DFT results

hybrid DFT (HSE06) gives Se substituting for C (site 2 of 2) in Hf8C3N2 in C2/m (1 in 6) (remark: doubtful: it includes the strain energy of another functional's geometry) a substitution energy of 2.79 eV.

PBEsol+DMFT predicts that Ta<sub>Sc</sub> in ScVFe<sub>4</sub> in F-43m (1 of 4 replaced) has a largest lasting moment of a d shell in the paramagnet of 1.003 μB and a largest instantaneous moment of a d shell of 2.172 μB.

PBEsol+DMFT gives the (101) surface of rutile MoO2 in P42/mnm (7.8 Å film) a calculated band gap of 0.00 eV.

hybrid DFT (HSE06) predicts that FeCoNiAu3 in Pm has a calculated band gap of 0.00 eV.

DFT-PBEsol predicts that rock-salt silver chloride (001) (10.9 Å slab) has a calculated smallest direct gap of 2.147 eV. When bulk AgCl (Fm-3m) is measured, the smallest direct gap is 5.15 eV (single crystal, direct transition at zone centre).

r2SCAN+rVV10 gives neutral V<sub>Al</sub> in Sc<sub>3</sub>CoAl<sub>3</sub>Sn<sub>2</sub> in P31m (supercell size: 27 atoms, reference: pure elements) a defect formation energy of 2.06 eV.

hybrid DFT (HSE06) gives Zn<sub>Cu</sub> in Sc<sub>3</sub>Cu in Pnma (1 of 8 replaced) a substitution energy of -0.05 eV.

DFT-PBEsol gives W<sub>Zn</sub> in cubic zinc peroxide (1 of 8 replaced) a mean distance from the doped site to its 6 nearest neighbours of 1.956 Å and a change in volume per atom of 5.935 %.